Relaxed structures from a DFT study of C on O's site next to Ta on Hf's site in HfO2 (P21/c); on the O site with 4 Hf at a mean 2.20 Å

They can include metastable forms, forms that only their symmetry keeps from distorting, and reference structures, such as a clean host or a free molecule. Many lattices were held, and may come from another functional. Learned potentials proposed many of the starting structures, and made any amorphous part.

A supercell with the defect (1 C, 47 Hf, 95 O and 1 Ta atoms, net moment 1 μB), relaxed in HSE06:
144
Lattice="-4.2489 10.3633 -5.2169 4.2489 10.3633 5.2169 11.0918 -5.1816 -5.2374" pbc="T T T"
Ta 7.745 5.448 -8.93
O 6.21 6.492 -7.995
O 6.684 3.881 -7.692
O 6.642 9.014 -7.729
O 8.483 11.23 -7.051
O 8.482 0.872 -7.044
O 8.463 6.03 -7.018
O 3.381 6.072 -7.042
Hf 5.081 10.147 -6.756
Hf 5.083 4.958 -6.747
Hf 7.31 2.379 -6.314
Hf 2.189 7.559 -6.307
Hf 7.312 7.565 -6.304
O -1.149 8.599 -6.06
O 9.026 -1.72 -6.038
O 3.905 3.472 -6.014
O 9.035 3.452 -6.038
O 3.907 8.648 -6.026
O 9.027 8.64 -6.033
O 10.852 1.255 -5.353
O 5.744 6.443 -5.358
O 10.854 11.603 -5.354
O 10.873 -3.91 -5.34
O 5.739 1.259 -5.34
O 0.626 6.44 -5.33
O 10.851 6.436 -5.344
O 0.616 11.62 -5.332
O 5.727 11.618 -5.346
O 6.213 3.925 -5.102
O 1.113 9.113 -5.103
O 6.222 9.108 -5.119
O 8.043 12.076 -4.451
O 8.05 1.721 -4.428
O 2.941 6.895 -4.427
O 8.046 6.908 -4.422
O -2.201 12.052 -4.392
O 2.93 12.082 -4.423
Hf 9.759 -2.364 -4.159
Hf 4.649 2.807 -4.137
Hf 9.767 2.804 -4.148
Hf -0.477 7.997 -4.149
Hf 4.653 7.99 -4.146
Hf 9.769 7.992 -4.144
Hf -0.446 13.175 -4.127
Hf 4.653 13.167 -4.145
Hf 9.771 13.204 -4.149
Hf 6.871 0.219 -3.706
Hf 11.99 0.213 -3.714
Hf 1.758 5.402 -3.699
Hf 6.875 5.398 -3.701
Hf 11.987 5.395 -3.707
Hf 1.758 10.579 -3.696
Hf 6.88 10.587 -3.709
Hf 11.983 10.592 -3.718
Hf 6.874 15.761 -3.698
O 8.588 -0.87 -3.426
O 3.469 4.303 -3.404
O 8.59 4.312 -3.426
O -1.666 9.545 -3.409
O 3.473 9.488 -3.417
O 8.595 9.498 -3.424
O 3.484 14.672 -3.425
O 8.57 14.656 -3.39
O 5.31 1.336 -2.73
O 10.423 1.328 -2.741
O 0.191 6.52 -2.73
O 5.306 6.513 -2.736
O 10.421 6.518 -2.734
O 0.186 11.7 -2.719
O 5.306 11.696 -2.732
O 10.43 11.717 -2.732
O 5.31 16.879 -2.728
O 5.79 -1.334 -2.509
O 0.671 3.844 -2.498
O 5.782 3.848 -2.495
O 10.893 3.845 -2.513
O 0.645 9.031 -2.503
O 5.785 9.026 -2.511
O 10.902 9.035 -2.512
O 0.671 14.204 -2.502
O 5.788 14.21 -2.503
O 2.513 0.878 -1.819
O 7.614 0.871 -1.82
O 7.615 6.05 -1.815
O 2.498 6.052 -1.813
O 12.733 6.059 -1.829
O 2.496 11.228 -1.81
O 7.62 11.243 -1.824
O 2.502 16.381 -1.813
Hf 4.221 -0.219 -1.537
Hf -0.897 4.97 -1.532
Hf 4.212 4.962 -1.528
Hf 9.333 4.963 -1.536
Hf -0.894 10.149 -1.511
Hf 4.22 10.146 -1.536
Hf 9.336 10.155 -1.541
Hf -0.888 15.332 -1.523
Hf 4.218 15.329 -1.532
Hf 1.324 2.372 -1.106
Hf 6.441 2.372 -1.09
Hf 11.555 2.367 -1.098
Hf 1.321 7.556 -1.089
Hf 6.444 7.559 -1.097
Hf 11.552 7.556 -1.1
Hf 1.329 12.736 -1.081
Hf 6.44 12.74 -1.091
Hf 1.323 17.937 -1.109
O 3.036 3.453 -0.787
O 8.156 3.46 -0.814
O 13.249 3.473 -0.824
O 3.039 8.644 -0.81
O 8.162 8.646 -0.817
O 3.051 13.811 -0.811
O 4.879 6.437 -0.126
O 9.989 6.439 -0.125
O 4.875 11.618 -0.121
O 0.243 3.923 0.112
O 5.347 3.921 0.114
O 10.463 3.926 0.102
O 0.244 9.105 0.116
O 5.353 9.108 0.093
O 10.47 9.108 0.098
O 0.245 14.282 0.115
O 5.352 14.289 0.11
C 0.376 19.556 0.196
O 2.071 6.89 0.79
O 7.183 6.909 0.796
O 12.305 6.893 0.779
O 2.07 12.079 0.801
O 7.183 12.083 0.789
O 2.068 17.28 0.801
Hf 3.787 7.983 1.067
Hf 8.902 7.991 1.071
Hf 3.784 13.17 1.077
Hf 6.019 5.398 1.523
Hf 6.009 10.578 1.514
O 2.603 4.29 1.81
O 2.604 9.48 1.807
O 7.731 9.501 1.787
O 2.614 14.681 1.798
O 4.438 6.509 2.481
O 4.445 11.7 2.494
O 4.918 9.025 2.683
Hf 3.347 10.133 3.687
